Calculated properties

Calculations on the gas-phase dissociative ionization e⁻ + GaCpMe2 → GaCpMe + CH3⁺ + 2 e⁻ with B2GP-PLYP-D3(BJ)//ωB97X-D3(BJ) (remark: not checked against measurements) yield a 0 K thermochemical threshold energy of 12.88 eV.

With LDA, we obtain for tetragonal (P42/nmc) HfO2 with N on 3.12% of the anion sites and compensating vacancies on 1.56% of the O sites (clamped to the polar phase's (111) plane at 0% biaxial strain, in its own lowest orientation, Hf32O61N2 cell) (remark: not checked against measurements; the tetragonal cell is distorted, and is tetragonal only on average) a smallest pseudocubic lattice constant of 5.031 Å, an intermediate pseudocubic lattice constant of 5.047 Å and a longest pseudocubic axis of 5.089 Å.

Calculations on wurtzite GaN with Sc on 16.7% of the cation sites, with the dopants filling adjacent basal planes in turn (stress-free, Ga40Sc8N48 cell) with HSE06 yield a lattice constant a of 3.235 Å and a lattice parameter c of 5.232 Å.

With HSE06, we obtain for an unsaturated Si bond (backing atoms Ge, Ge, O) in the vicinity of the boundary between HfO₂/SiO₂ and Si₀.₇₅Ge₀.₂₅(001) constrained to the Si in-plane lattice parameter (0.4 Å into the Si0.75Ge0.25 from interface 4, the lower (001) face of Si0.75Ge0.25 against SiO2, total charge 0, reaction: among the atoms of Si-Cl + H2O, a step that breaks Si-Cl and forms Si-O, Hf-Cl and Cl-H) (remark: one path at one site in one model; a more direct path may be much lower; not checked against measurements) a reverse energy barrier of 1.42 eV.

With r²SCAN, we obtain for the asymmetric 48.9° grain boundary (1 -4 0)/(-10 -2 7) (Σ51) in fcc Ir a maximum interstitial hole radius, hole centre to nearest atom centre of 2.29 Å.

Calculations on the gas-phase dissociative ionization e⁻ + AuI2 → AuI + I⁺ + 2 e⁻ with ωB97M-V//ωB97X-D3(BJ) (remark: not checked against measurements) yield a 0 K thermochemical threshold energy of 11.94 eV.

Calculations on the gas-phase ligand exchange MoOF4 + BH3 → MoH(O)F3 + BH2F with PW6B95-D3(BJ) on a saddle from the learned potential OrbMol-v2 (remark: not checked against measurements; DFT didn't confirm this saddle) yield a ΔE_el(separated reactants → TS) for step 2 of 2 on the singlet potential energy surface of -58.6 kJ mol⁻¹.

With scalar-relativistic LDA, we obtain for a neutral Y atom interacting with a neutral Pb atom in vacuum (lowest-energy state found, with respect to the isolated atoms) (remark: not checked against measurements) an interaction energy at a separation of 0.8 Å of 725.1 eV, an interaction energy at a separation of 0.9 Å of 446.7 eV and an interaction energy at a separation of 1 Å of 283.4 eV.